Calculated properties

DFT (LDA) predicts that sphalerite-structure AlN:(Zn,Hf) with 16.7 at.% Zn and 16.7 at.% Hf relative to all cations (zero external stress, random alloy modelled by one Al₃₂Zn₈Hf₈N₄₈ SQS) (remark: not checked against measurements) has a cell length a of 4.460 Å.

DFT (LDA) gives silicon-doped wurtzite AlN (6.25% of the cation sites) with 2.08% compensating cation vacancies (zero external stress, random alloy modelled by one Al₄₄Si₃N₄₈ SQS) (remark: not checked against measurements) a cell length a of 3.080 Å and a unit-cell parameter c of 4.938 Å.

DFT (LDA) gives perovskite-type SrTiO₃ ((001) film pseudomorphic on CaRuO₃, I4cm phase, pseudocubic notation with a ≤ b) (remark: not checked against measurements) an a-axis length of 3.772 Å, a length of lattice vector b of 3.772 Å, a c-axis length of 3.941 Å, a V/Z of 56.08 Å³ and a ⟨B–X–B⟩ angle (B = octahedral cation, X = bridging anion) of 168.3 deg.

DFT-r2SCAN predicts that polar orthorhombic (Pca21) Hf0.5Zr0.5O2 with S on 3.12% of the anion sites (stress-free, one quasi-random Hf16Zr16O62S2 cell) (remark: not checked against measurements) has a cell length a of 5.294 Å, a unit-cell dimension along the b axis of 5.090 Å and a unit-cell parameter c of 5.093 Å.

r²SCAN+rVV10 gives rutile TiO₂ with 1 Ti replaced by Sr and 1 oxygen vacancy in a supercell of 16 formula units (lowest-energy configuration found, relaxed to zero stress, space group Cm, parent rutile axes with a ≤ b) (remark: not checked against measurements; the rutile cell is partly reconstructed; the rutile cell can't hold a distortion that may lower it) an a-axis length of 4.632 Å, a length of lattice vector b of 4.632 Å, a c-axis length of 2.967 Å, a V/Z of 31.82 Å³ and a largest deviation of α, β or γ from 90° of 1.2 deg.

r²SCAN+rVV10 gives wurtzite-structure AlN containing 12.5 at.% gallium and 12.5 at.% gadolinium relative to total cations (zero external stress, random alloy modelled by one Al₃₆Ga₆Gd₆N₄₈ SQS) (remark: not checked against measurements) a cell length a of 3.203 Å and a unit-cell parameter c of 5.109 Å.

r²SCAN+rVV10 predicts that layered hexagonal (held flat) Al0.75Sc0.25N with Zn on 12.5% of the cation sites and compensating vacancies on 4.17% of the N sites (stress-free, one quasi-random Al30Sc12Zn6N46 cell) (remark: not checked against measurements) has a cell length a of 3.420 Å and a unit-cell parameter c of 4.289 Å.

DFT (LDA) predicts that wurtzite-structure ZnO containing 4.17 at.% sodium and 4.17 at.% yttrium relative to total cations (zero external stress, random alloy modelled by one Zn₄₄Na₂Y₂O₄₈ SQS) (remark: not checked against measurements) has a cell length a of 3.227 Å and a unit-cell parameter c of 5.156 Å.

DFT-r2SCAN predicts that polar orthorhombic (Pca21) HfO2 with Gd on 12.5% of the cation sites, Si on 6.25% of the cation sites and compensating vacancies on 3.12% of the O sites (stress-free, one quasi-random Hf26Gd4Si2O62 cell) (remark: not checked against measurements; the polar phase is strongly distorted) has a cell length a of 5.319 Å, a unit-cell dimension along the b axis of 5.085 Å and a unit-cell parameter c of 5.127 Å.

DFT-r2SCAN gives layered hexagonal (held flat) GaN with Gd on 16.7% of the cation sites (clamped to the wurtzite phase's (0001) plane at -2% biaxial strain, one quasi-random Ga40Gd8N48 cell) (remark: not checked against measurements) a cell length a of 3.232 Å and a unit-cell parameter c of 5.888 Å.

DFT (LDA) gives Ce-doped polar orthorhombic ZrO₂ (Pca2₁) with Ce on 3.12% of cation sites (zero external stress, random alloy modelled by one Zr₃₁CeO₆₄ SQS) a cell length a of 5.221 Å, a unit-cell dimension along the b axis of 5.030 Å and a unit-cell parameter c of 5.045 Å.

DFT-PBEsol gives planar-constrained hexagonal h-GaN with 8.33% of the cations replaced by Li and 8.33% by Nb (zero external stress, random alloy modelled by one Ga₄₀Li₄Nb₄N₄₈ SQS) (remark: not checked against measurements) a cell length a of 3.337 Å and a unit-cell parameter c of 4.672 Å.

DFT-r2SCAN predicts that YRu4Sn6 in I-42m has a cell length a of 6.867 Å and a c-axis length of 9.802 Å. When it is measured, a = 6.84, c = 9.786 Å.

r²SCAN+rVV10 predicts that Lu-substituted wurtzite Al₀.₈₃Sc₀.₁₇N (12.5% cation-site substitution) (zero external stress, random alloy modelled by one Al₃₄Sc₈Lu₆N₄₈ SQS) (remark: not checked against measurements) has a cell length a of 3.264 Å and a unit-cell parameter c of 5.027 Å.

DFT (LDA) gives GaN:Sc (layered hexagonal, planarity enforced, 41.7% of all cation sites, alternate (0001) planes doped) (Ga₂₈Sc₂₀N₄₈ cell at its equilibrium lattice parameters) a cell length a of 3.472 Å and a unit-cell parameter c of 4.433 Å.

DFT-PBEsol gives polar o-Hf₀.₅Zr₀.₅O₂ with 3.12% of the cations replaced by Ca and 1.56% of the O sites left vacant as compensation ((001) film, equibiaxial strain 0%, one SQS realization, cell contents Zr₁₆Hf₁₅CaO₆₃) (remark: not checked against measurements) a cell length a of 5.245 Å, a unit-cell dimension along the b axis of 5.039 Å and a unit-cell parameter c of 5.076 Å.

DFT-PBEsol predicts that zincblende Al₀.₇₅Sc₀.₂₅N with 12.5% La cation substitution (zero external stress, random alloy modelled by one Al₃₀Sc₁₂La₆N₄₈ SQS) (remark: not checked against measurements) has a cell length a of 4.626 Å.

DFT-PBEsol predicts that planar-constrained hexagonal h-AlN with 16.7% of the cations replaced by Zn and 16.7% by Si (zero external stress, random alloy modelled by one Al₃₂Zn₈Si₈N₄₈ SQS) (remark: not checked against measurements) has a cell length a of 3.290 Å and a unit-cell parameter c of 4.214 Å.

r²SCAN+rVV10 gives AlN with the flat-layer hexagonal structure, held unbuckled (pinned to the wurtzite polymorph's (0001) surface mesh, biaxial in-plane strain of +3%) (remark: not checked against measurements) a cell length a of 3.197 Å and a unit-cell parameter c of 4.248 Å.

DFT-r2SCAN predicts that B-substituted wurtzite GaN (4.17% cation-site substitution) ((0001) film, equibiaxial strain -3%, one SQS realization, cell contents Ga₄₆B₂N₄₈) (remark: not checked against measurements) has a cell length a of 3.063 Å and a unit-cell parameter c of 5.218 Å.

r²SCAN+rVV10 predicts that Lu-substituted AlN in the layered hexagonal phase, kept flat, with Lu at 8.33% cation-site occupancy (film constrained in plane to the (0001) net of the wurtzite phase, equibiaxial strain +1%, alloy modeled by one Al₄₄Lu₄N₄₈ SQS) (remark: not checked against measurements) has a cell length a of 3.188 Å and a unit-cell parameter c of 4.421 Å.

DFT-r2SCAN predicts that In-substituted wurtzite GaN (16.7% cation-site substitution) ((0001) film, equibiaxial strain +1%, one SQS realization, cell contents Ga₄₀In₈N₄₈) (remark: not checked against measurements) has a cell length a of 3.276 Å and a unit-cell parameter c of 5.243 Å.

DFT (LDA) gives In-substituted wurtzite Ga₀.₇₅Sc₀.₂₅N (4.17% cation-site substitution) (zero external stress, random alloy modelled by one Ga₃₄Sc₁₂In₂N₄₈ SQS) (remark: not checked against measurements) a cell length a of 3.252 Å and a unit-cell parameter c of 5.173 Å.

DFT (LDA) predicts that anatase-type TiO₂ with Ti-site co-doping by 4 In and 4 Sb per 8 formula units (most stable configuration found, cell and ions fully relaxed, I-4m2 symmetry, ideal anatase axes (a ≤ b)) (remark: not checked against measurements) has an a-axis length of 3.935 Å, a length of lattice vector b of 3.935 Å, a c-axis length of 10.509 Å and a V/Z of 40.68 Å³.